First-principles data

According to WC, Sc2S (space group P-3m1, #164) has a mean density of states in a window of roughly ±0.2 eV centred on E_F of 1.042 states/eV per atom and an average Fermi velocity of 2.151 10⁵ m/s.
At the PBEsol level, Ca4CdTe5 (space group I4/mmm, #139) shows a theoretical E_g of 0.65 eV.